Calculated properties

Task: estimate the HSEsol result for a neutral aluminum vacancy (site 2 of 2) in Al₂In₃P₂As₃ [Cm, no. 8] (30 atoms/cell) (remark: doubtful: the moment doesn't fit the electron count, so bands are partly filled on this k-mesh).
Answer: calculated largest Eg near the Fermi energy 0.574 eV, calculated energy separation between the highest filled and lowest empty states 0.000 eV, net magnetic moment of the simulation cell (spin only) 2 μ_B and maximum atom-resolved spin moment 0.259 μ_B

As measured, Al2S3 (P61) has a band gap of 4.1 eV.
Task: estimate the DFT-PBE result for α-aluminium sulphide.
Answer: calculated largest Eg near the Fermi energy 3.090 eV and calculated energy separation between the highest filled and lowest empty states 3.090 eV